{"formula": "monoclinic BiVO₄(010)/pyrochlore Gd₂Ti₂O₇(100)", "xc": "r2SCAN+rVV10", "work of separation [J/m²]": 1.29, "shortest distance across [Å]": 2.11, "interface dipole [eV]": 0.460}
{"formula": "tetragonal Ba₂SnO₄(001)/orthorhombic BaZnF₄(010)", "xc": "r2SCAN+rVV10", "work of separation [J/m²]": 0.772, "shortest distance across [Å]": 2.52, "interface dipole [eV]": -1.10}
{"formula": "bcc Cs(111)/L12 Ni₃Si(111)", "xc": "r2SCAN+rVV10", "work of separation [J/m²]": 1.39, "shortest distance across [Å]": 3.17, "contact potential [eV]": -3.14}
{"formula": "hexagonal BeO(101̄0)/orthorhombic BeSiN₂(010)", "xc": "r2SCAN+rVV10", "work of separation [J/m²]": 1.08, "shortest distance across [Å]": 1.74, "interface dipole [eV]": -0.673}